| Crystal | Symmetry | System | Theory | Remark | Result |
|---|---|---|---|---|---|
| La-Mo co-doped m-ZrO₂ (P21/c), 6.25 cat% La and 3.12 cat% Mo | - | σ = 0, single SQS configuration, Zr₂₉La₂MoO₆₄ | r²SCAN+rVV10 | not checked against measurements | Hill bulk modulus 140 GPa; Hill shear modulus 82 GPa |
| 2H-aluminium nitride | - | point defect Niᵢ, neutral defects, 1 × 10²⁰ cm⁻³, directionally averaged | PBEsol (partly with r²SCAN force constants) + T-matrix and Boltzmann transport | the same calculation in r2SCAN missed its lab check | lattice thermal conductivity at 300 K (free paths limited by boundaries to 20 nm) 27.4 W/(m K); lattice thermal conductivity at 300 K (free paths limited by boundaries to 100 nm) 55.4 W/(m K); lattice thermal conductivity at 300 K (free paths limited by boundaries to 1000 nm) 89.8 W/(m K) |
| the reaction Ta(N(CH3)2)(NH)* → Ta(NH)* + N(CH3)2* on N-terminated ε-TaN(10-11) | - | - | harmonic transition-state theory on r²SCAN+rVV10//rev-vdW-DF2 | the same calculation in rev-vdW-DF2 missed its lab check on barriers | log10 of the forward rate constant in s⁻¹ (200 °C) 4.0; log10 of the forward rate constant in s⁻¹ (300 °C) 5.6; log10 of the forward rate constant in s⁻¹ (400 °C) 6.8; log10 of the backward rate constant in s⁻¹ (300 °C, per site at unit coverages) 7.3 |
| cleavage of bromine from surface-bound SiBrCl₂, with SiCl₂ and Br both staying adsorbed, on Mo₅Si₃(110) terminated by silicon | - | - | harmonic transition-state theory on RPBE//rev-vdW-DF2 | - | log10 of the forward rate constant in s⁻¹ (200 °C) 11.7; log10 of the forward rate constant in s⁻¹ (300 °C) 11.9; log10 of the forward rate constant in s⁻¹ (400 °C) 12.0; log10 of the backward rate constant in s⁻¹ (300 °C, per site at unit coverages) 3.0 |
| anatase titanium(IV) oxide | I4₁/amd | point defect Ge_Ti, under the most favourable growth conditions for the dopant, Δμ_Ge = -3.25 eV and Δμ_Ti = -7.8 eV relative to the elemental phases | r²SCAN with HSE06 band edges | not checked against measurements | formation energy with Fermi level at valence band top (charge +2) -0.70 eV; formation energy with Fermi level at valence band top (charge 0) 0.33 eV; formation energy with Fermi level in mid gap 0.33 eV |
| Si₀.₅Ge₀.₅(100)(2×1) at 1 ML Cl coverage (one Cl on each dimer atom) | - | reaction Cl* + SiH4 → H* + SiH3Cl, lateral cell area: 1.22 nm² | r²SCAN+rVV10 | one random arrangement of the alloy | Si-Cl distance at the transition state (a bond that the reaction forms) 2.60 Å; H-Ge distance at the transition state (a bond that the reaction forms) 1.69 Å; Si-H distance at the transition state (a bond that the reaction breaks) 1.65 Å; Cl-Ge distance at the transition state (a bond that the reaction breaks) 2.89 Å; lower bound on the transition state's imaginary frequency 172 cm-1; zero-point correction to the transition-state energy (relative to the separated reactants) 0.02 eV |
| reaction SiCl* → Cl* + Si* on Si-terminated tetragonal MoSi2(112) precovered with 4.8 Si per nm² | - | simulation cell of 1.24 nm² in the surface plane | optB88-vdW//rev-vdW-DF2 | the same calculation in rev-vdW-DF2 missed its lab check on clean surfaces' barriers; an adsorbed state may be short-lived; the barrier may be far too high, as the path may not begin at the reactant's lowest pose; the surface itself rearranges; a lower path, on which other bonds change too, may exist | reverse activation barrier from the separately adsorbed products 1.06 eV |
| TS of the silylation AlCl₃(g) + SiH₂Cl₂(g) → Al(SiHCl₂)Cl₂(g) + HCl(g) | - | on the S = 0 spin surface | ωB97X-D3(BJ) | - | H-Cl distance (forming bond) 1.47 Å; H-Cl Mayer bond order (forming bond) 0.53 |
| the gas-phase reaction Ir(thd)(cod) → Ir(cod) + thd | - | cod: 1,5-cyclooctadiene, thd: 2,2,6,6-tetramethyl-3,5-heptanedionato | a collision-limit estimate on PBE0-D3(BJ) | not checked against measurements | log10 of an upper bound on the high-pressure rate constant in s⁻¹ (200 °C) -31.9; log10 of an upper bound on the high-pressure rate constant in s⁻¹ (300 °C) -22.3; log10 of an upper bound on the high-pressure rate constant in s⁻¹ (400 °C) -15.6 |
| amorphous Al2O3 on amorphous InGaZnO4 | - | O atom (bonded to 3 Al at 1.80 to 1.98 Å; 4.7 Å from the defect's centre; 1.2 Å into the amorphous Al2O3 from the interface) at an O vacancy (charge +2; 2.0 Å into the amorphous Al2O3 from the interface) in a stack | HSE | one small model of the interface; includes a wider rearrangement of the stack | intrinsic-atomic-orbital (IAO) charge of O (ground state) -0.89 e |
| amorphous Si3N4 with 4.3 NH2 and 4.3 NH per nm² | - | tetrakis(dimethylamido)hafnium adsorbed on a full inhibitor layer of methanesulfonic acid (bound by MeSO3H + NH2* → CH3SO3* + NH3; 3.4 per nm²), less one molecule per cell,, 1.16 nm² cell | transition-state theory on optB88-vdW//r²SCAN+rVV10 | not checked against measurements; one patch of a glass that a learned potential made; the slab has a lower form; with estimated vibrations | log10 of the rate constant of molecular desorption in s⁻¹ (150 °C) 11.3 |
| wurtzite CoO(0001) with 5.7 bridging OH per nm² (a model of cobalt's native oxide) | - | reaction OH* + aniline → NHPh* + H2O, 1.40 nm² cell | r²SCAN+rVV10 | - | H-O distance at the transition state (a bond that the reaction forms) 1.11 Å; Co-N distance at the transition state (a bond that the reaction forms) 2.00 Å; N-H distance at the transition state (a bond that the reaction breaks) 1.44 Å; Co-O distance at the transition state (a bond that the reaction breaks, shorter of two) 2.00 Å; Co-O distance at the transition state (a bond that the reaction breaks, longer of two) 3.33 Å; lower bound on the transition state's imaginary frequency 125 cm-1 |
| a stack of MoSe2, WSe2 and MoSe2 (bottom to top) in AbA BcB AbA stacking | - | sites lettered from the bottom, anions in capitals, strained to a common lattice | r²SCAN+rVV10 | not checked against measurements | valence band maximum relative to the vacuum above (at Γ) -5.163 eV; share of the valence band maximum on layer 1 from the bottom 17 %; share of the valence band maximum on layer 2 from the bottom 67 %; share of the valence band maximum on layer 3 from the bottom 17 %; conduction band minimum relative to the vacuum above (at K) -4.000 eV; share of the conduction band minimum on layer 1 from the bottom 50 % |
| gas-phase reaction Zr(NHiPr)(NMe2)3 → Zr(NMe2)3 + NHiPr | - | - | CCSD(T)//PBE0-D3(BJ) | not checked against measurements | bond dissociation enthalpy at 298 K 398.0 kJ/mol |
| Nb_W+V_S defect complex in free-standing 2H-WS₂ single layer | - | - | HSE | such sites, shapes and spins missed their lab check | distance from the Nb atom to its nearest neighbour, S (charge -1) 2.43 Å; Bader charge of the Nb atom (charge -1) 1.57 e |
| amorphous HfO₂ surface with an OH density of 6.7 nm⁻² | - | HfCl4 adsorbed on a full inhibitor layer of acetic acid (bound by AcOH + OH* → C2H3O2* + H2O; 6.7 per nm²), lateral cell area: 1.19 nm² | transition-state theory on ωB97M-V//r²SCAN+rVV10 | not checked against measurements; one patch of a glass that a learned potential made; with estimated vibrations | Arrhenius activation energy of molecular desorption (250 °C) 1.56 eV; log10 of the rate constant of molecular desorption in s⁻¹ (150 °C) 0.0; log10 of the rate constant of molecular desorption in s⁻¹ (250 °C) 3.6; log10 of the rate constant of molecular desorption in s⁻¹ (350 °C) 6.0 |
| CHC(O)CHCCHC* on Ru(0001) | - | - | rev-vdW-DF2 | - | shortest bond from adsorbate C to surface Ru 1.99 Å; shortest bond from adsorbate O to surface Ru 2.03 Å; longest C-C bond length within the adsorbate 1.47 Å; C-O bond length within the adsorbate 1.32 Å |
| amorphous SiO₂ surface with an OH density of 4.1 nm⁻² | - | reaction Ru(acac)2(CO)2 → Ru(acac)2(CO)* + CO (Ru(acac)2(CO)2 = bis(acetylacetonato)dicarbonylruthenium) at a full inhibitor layer of acetic acid (bound by AcOH + OH* → C2H3O2* + H2O; 3.4 per nm²), A = 1.45 nm², P = 10 Pa | transition-state theory on r²SCAN+rVV10 | not checked against measurements; one patch of a glass that a learned potential made; the separated products may be too high; the slab has a lower form; with estimated vibrations | Arrhenius activation energy of desorption of the gaseous product (250 °C) 0.38 eV; log10 of the prefactor of desorption of the gaseous product in s⁻¹ (250 °C) 15.8; log10 of the rate constant of desorption of the gaseous product in s⁻¹ (250 °C) 12.1 |
| amorphous indium gallium oxide with an atomic In:Ga ratio of 3:1 | - | O atom (bonded to 2 In and 1 Ga; 3.82 Å from the defect) at an O vacancy holding one H (charge +1; as H on metal; the missing O was bonded to 4 In; nearest metals In at 2.0 Å, In at 2.4 Å, In at 2.5 Å, In at 2.6 Å and In at 3.2 Å) | r²SCAN | such values missed their lab check; a learned potential made the glass | quadrupole coupling C_Q of ¹⁷O 3.18 MHz; field-gradient asymmetry η 0.52 |
| dissociative attachment process e + SbF₅ → F + SbF₄⁻ in the gas phase | - | - | ωB97M-V//ωB97X-D3(BJ) | not checked against measurements; unsure, as CCSD(T) disagrees | thermochemical threshold energy at 0 K -0.54 eV |
| antipolar orthorhombic (Pbca) ZrO₂ co-doped with 6.25 cat.% La and 6.25 cat.% Nb | - | σ = 0, single SQS configuration, Zr₂₈La₂Nb₂O₆₄ | r²SCAN | not checked against measurements | energy relative to the polar Pca21 phase -7.9 meV per formula unit |
| Cu cluster of 5 atoms on the Si(111) surface, each top Si site bearing a single CH₃ | - | lowest-energy isomer identified, without surface reaction | r²SCAN+rVV10 | this method missed its lab check; may include a change of the surface itself | energy per atom relative to the bulk metal 2.07 eV; binding energy per atom against free atoms (positive if bound) 2.07 eV; energy to split into adsorbed clusters of 3 and 2 atoms 2.34 eV |
| the reaction BN(C(CH3)(NCH3))(CH3)* → Me-amd* + B* on Ir(111) | - | Me-amd: N,N'-dimethylacetamidinate | optB88-vdW//rev-vdW-DF2 | not checked against measurements | reaction energy (each species adsorbed separately) 0.88 eV |
| beta-gallium sesquioxide | - | point defect Zn_Ga, charge 0, spin 1/2, on the Ga site with 4 O at a mean 1.84 Å, about Cs symmetry, nucleus: O with 3 Ga at 1.84 to 1.92 Å, 2.78 Å from the atom with the most spin, mean of 2 alike | DD-PBE0 on HSE06 geometries | - | isotropic ¹⁷O hyperfine coupling a -2.90 MHz; axial ¹⁷O hyperfine coupling b (A∥ = a + 2b) -3.85 MHz; quadrupole coupling eQVzz/h of ¹⁷O 6.87 MHz; net spin on the atom (in its Voronoi cell) 0.019 electrons |